DFT results

Task: estimate the RPBE result for the Fe-Sn compound Fe3Sn4 (C2/m) (remark: on (20−1)).
Answer: EDL capacitance calculated with the RPBE functional 16.4 μF/cm² and PZC (RPBE) -0.65 V

Q: What does RPBE give for zinc-blende gallium bismuthide (F-43m) (remark: on (110))?
A: The EDL capacitance calculated with the RPBE functional is 12.1 μF/cm² and the PZC (RPBE) is -0.75 V.

Q: What does RPBE give for the Cu-Au compound Cu3Au4 (I4/mmm) (remark: on (001))?
A: The EDL capacitance calculated with the RPBE functional is 14.5 μF/cm² and the PZC (RPBE) is 0.08 V.

Q: What does RPBE give for δ-SnAu (P63/mmc) (remark: on (10−10))?
A: The EDL capacitance calculated with the RPBE functional is 18.5 μF/cm² and the PZC (RPBE) is -0.62 V.

Task: estimate the RPBE result for the Mn-Co-Al compound Mn2Co3Al (Cmmm) (remark: on (010)).
Answer: EDL capacitance calculated with the RPBE functional 20.1 μF/cm² and PZC (RPBE) -0.29 V

Task: estimate the RPBE result for NiCdBi (F-43m) (remark: on (111)).
Answer: EDL capacitance calculated with the RPBE functional 17.7 μF/cm² and PZC (RPBE) -0.88 V

Q: What does RPBE give for ullmannite-type PdSbS (remark: on (100))?
A: The EDL capacitance calculated with the RPBE functional is 13.9 μF/cm² and the PZC (RPBE) is -0.05 V.

Task: estimate the RPBE result for W2B (ditungsten boride) (I4/mcm) (remark: on (001)).
Answer: EDL capacitance calculated with the RPBE functional 17.2 μF/cm² and PZC (RPBE) 0.06 V